First-principles data

Formula & Space group & System & Theory & Calculated widest DOS gap near the Fermi level E$_{F}$ [eV] & Calculated electronic gap between occupied and empty levels [eV] \\
\hline
PbZnSeTe & R3m, No. 160 & neutral antisite tellurium on the lead sublattice, simulation box of 28 atoms & HSE06@PBE & 0.708 & 0.708 \\